Simulation summary

Formula  Case  Functional  Weight of As-centered 4p orbitals in the vertical-ionization hole orbital [%]  Weight of F-centered 2p orbitals in the vertical-ionization hole orbital [%]  Weight of H-centered 1s orbitals in the vertical-ionization hole orbital [%]  Weight of As-centered 4s orbitals in the vertical-ionization hole orbital [%]  RMS radius of the orbital vacated by vertical ionization [Å]
gaseous TaF5(AsH3)  name: (arsine)pentafluorotantalum  ωB97M-V//ωB97X-D3(BJ)  55  19  10  8  1.9